First-principles data

InAlSeTe [P3m1], +1.6% isotropic strain within the (0001) plane by HSE06@PBE -> calculated Eg (direct) 0.833 eV
In₂Ga₃AlAs₆ [P1], +1.2% isotropic strain within the (001) plane by GGA-PBEsol (remark: doubtful: it relaxed to a cell whose proportions differ from the given one's by over 8%) -> calculated Eg (direct) 0.135 eV